Calculated properties

| crystal | symmetry | functional | remark | formation energy per atom [eV/atom] |
|---|---|---|---|---|
| Pt₄Cu₅Al₃ | P3m1, No. 156 | AM05 | doubtful: it includes the strain energy of another functional's geometry | -0.46 |
| Ca₅Ga₄Sn | P4/mmm, No. 123 | LDA | doubtful: it includes the strain energy of another functional's geometry | -0.51 |
| Nb5Fe4Au | P4/mmm | HSE06 | doubtful: it includes the strain energy of another functional's geometry | 0.19 |
| CaRuCoO₆ | P-31m, No. 162 | r2SCAN | doubtful: it includes the strain energy of another functional's geometry | -1.51 |